Simulation summary

ωB97M-V//r²SCAN+rVV10 predicts that the reaction Hf(hfac)2* + 2 F* → Hf vacancy + HfF2(hfac)2(g) at a top Hf atom (originally bonded to 6 F) on HfF4(100) slab (1.52 nm² supercell) (remark: not checked against measurements; a state may be metastable; crowded by its periodic images) has a desorption energy of the volatile etch product of 4.08 eV.